Calculated properties

revTPSS predicts that hexagonal Ir2Si in P-62m, no. 189 has a density of states within about 0.2 eV of the Fermi level of 0.868 states/eV per atom.
MS-B86bl gives Pd7Cd in Fm-3m (+2.4% uniaxial strain along [110]) a density of states within about 0.2 eV of the Fermi level of 1.409 states/eV per atom, an energy relative to the unstrained cell of 2.770 meV/atom and a uniaxial stress, positive in tension of 2.352 GPa.
PBEsol predicts that tetragonal Mg4NiGa in I422, no. 97 has a density of states within about 0.2 eV of the Fermi level of 0.386 states/eV per atom, a shear modulus (Hill average) of 26.74 GPa, a Young's modulus (Hill average) of 70.04 GPa, an elastic constant C11 of 77.48 GPa, an elastic constant C12 of 58.65 GPa and an elastic constant C13 of 42.96 GPa.
LAK predicts that rhombohedral Mg5Ag in R32, no. 155 has a density of states within about 0.2 eV of the Fermi level of 0.271 states/eV per atom.
PBEsol gives hexagonal V2GaC in P63/mmc, no. 194 a density of states within about 0.2 eV of the Fermi level of 0.559 states/eV per atom.
optB88-vdW gives NbWMo4 in Cmmm a density of states within about 0.2 eV of the Fermi level of 0.540 states/eV per atom.
r2SCAN-L gives tetragonal HfTaIn4 in P4/mmm, no. 123 ((001) plane strained biaxially by -1%) a density of states within about 0.2 eV of the Fermi level of 0.437 states/eV per atom, an energy relative to the unstrained cell of 2.165 meV/atom and a mean in-plane stress, positive in tension of -1.876 GPa.
r²SCAN predicts that YCu2Sn in Fm-3m has a density of states within about 0.2 eV of the Fermi level of 0.256 states/eV per atom.
HISS gives Pt3Si in Pm-3m a density of states within about 0.2 eV of the Fermi level of 0.260 states/eV per atom and a mean Fermi velocity of 4.392 10⁵ m/s.
MS1 predicts that tetragonal RhCu2Al4 in I4/mmm, no. 139 has a density of states within about 0.2 eV of the Fermi level of 0.305 states/eV per atom.
MS-PBEl gives CrPdNi4 in F-43m (on the lattice of WPdNi4) a density of states within about 0.2 eV of the Fermi level of 1.614 states/eV per atom, a spin polarisation near the Fermi level of 18.20 % and a largest spin moment on one atom of 3.206 μB.
BEEF-vdW predicts that orthorhombic ordered MoSn1.5Ge0.5 in Fmm2, no. 42 has a density of states within about 0.2 eV of the Fermi level of 0.455 states/eV per atom.
r2SCAN+D3(BJ) gives trigonal NiSe2 in P-3m1, no. 164 a density of states within about 0.2 eV of the Fermi level of 0.436 states/eV per atom and a mean Fermi velocity of 4.900 10⁵ m/s.
r²SCAN gives orthorhombic WRuCoNi in Pmmm, no. 47 ((001) plane strained biaxially by +3%) a density of states within about 0.2 eV of the Fermi level of 0.692 states/eV per atom, a mean Fermi velocity of 3.540 10⁵ m/s, a spin polarisation near the Fermi level of 23.61 %, a largest spin moment on one atom of 1.418 μB, an energy relative to the unstrained cell of 27.09 meV/atom and a mean in-plane stress, positive in tension of 10.42 GPa.
vdW-DF-cx gives orthorhombic Mo4RhPt3 in Amm2, no. 38 a density of states within about 0.2 eV of the Fermi level of 0.632 states/eV per atom.
PBEsol predicts that trigonal Er3As2S in P-3m1, no. 164 (lattice parameters set to Sc3As2S values) has a density of states within about 0.2 eV of the Fermi level of 3.020 states/eV per atom, a spin polarisation near the Fermi level of -94.51 % and a largest spin moment on one atom of 2.704 μB.
rev-vdW-DF2 predicts that trigonal Sn3SSe2Te3 in P3m1, no. 156 has a density of states within about 0.2 eV of the Fermi level of 0.518 states/eV per atom.
WC predicts that tetragonal Ti4TaCo3 in P4/mmm, no. 123 has a density of states within about 0.2 eV of the Fermi level of 1.043 states/eV per atom.
HISS+SOC predicts that orthorhombic NiTe in Cmcm, no. 63 (lattice parameters set to PtTe values) has a density of states within about 0.2 eV of the Fermi level of 0.486 states/eV per atom and a mean Fermi velocity of 5.694 10⁵ m/s.
PBEsol predicts that MgLa2Zn3Al4 in P-4m2 has a density of states within about 0.2 eV of the Fermi level of 0.305 states/eV per atom, a shear modulus (Hill average) of 49.41 GPa, a Young's modulus (Hill average) of 120.7 GPa, an elastic constant C11 of 129.4 GPa, an elastic constant C12 of 32.43 GPa and an elastic constant C13 of 52.58 GPa.
WC gives TiMoN2 in Pmmn a density of states within about 0.2 eV of the Fermi level of 0.212 states/eV per atom.
LDA predicts that hexagonal WPtCu in P-6m2, no. 187 has a density of states within about 0.2 eV of the Fermi level of 0.410 states/eV per atom and a mean Fermi velocity of 5.565 10⁵ m/s.
HSE06 gives Ta4Nb in R-3m a density of states within about 0.2 eV of the Fermi level of 1.087 states/eV per atom, a shear modulus (Hill average) of 61.51 GPa, a Young's modulus (Hill average) of 167.4 GPa, an elastic constant C11 of 282.3 GPa, an elastic constant C12 of 151.2 GPa and an elastic constant C13 of 162.6 GPa.
r²SCAN predicts that rhombohedral Ni5Pd in R32, no. 155 has a density of states within about 0.2 eV of the Fermi level of 1.321 states/eV per atom, a spin polarisation near the Fermi level of -78.65 % and a largest spin moment on one atom of 0.799 μB.
rSCAN predicts that rhombohedral YSc2 in R-3m, no. 166 has a density of states within about 0.2 eV of the Fermi level of 1.806 states/eV per atom and a mean Fermi velocity of 2.048 10⁵ m/s.
PBEsol gives cubic MgRh2Si in Fm-3m, no. 225 a density of states within about 0.2 eV of the Fermi level of 0.343 states/eV per atom, a mean Fermi velocity of 4.427 10⁵ m/s, a shear modulus (Hill average) of 78.80 GPa, a Young's modulus (Hill average) of 209.1 GPa, an elastic constant C11 of 295.2 GPa and an elastic constant C12 of 154.5 GPa.
LAK predicts that hexagonal LaPdSi in P-6m2, no. 187 has a density of states within about 0.2 eV of the Fermi level of 0.667 states/eV per atom and a mean Fermi velocity of 4.293 10⁵ m/s.
AM05 predicts that hexagonal SrPdP in P-6m2, no. 187 has a density of states within about 0.2 eV of the Fermi level of 0.417 states/eV per atom and a mean Fermi velocity of 6.501 10⁵ m/s.
PBEsol+SOC gives tetragonal MgLa2YN in P4/mmm, no. 123 a density of states within about 0.2 eV of the Fermi level of 1.142 states/eV per atom.
r²SCAN gives orthorhombic ZrTiIr in Imma, no. 74 a density of states within about 0.2 eV of the Fermi level of 0.712 states/eV per atom, a Drude plasma energy (mean over directions) of 3.483 eV and a resistivity times mean free path, ρλ (mean over directions) of 14.48 10⁻¹⁶ Ω m².
r2SCAN+rVV10 predicts that AgCoPd2As2 in P-4m2 has a density of states within about 0.2 eV of the Fermi level of 0.429 states/eV per atom, a spin polarisation near the Fermi level of 23.12 % and a largest spin moment on one atom of 1.633 μB.
HSEsol gives hcp Hf in P63/mmc, no. 194 a density of states within about 0.2 eV of the Fermi level of 0.494 states/eV per atom and a mean Fermi velocity of 5.509 10⁵ m/s.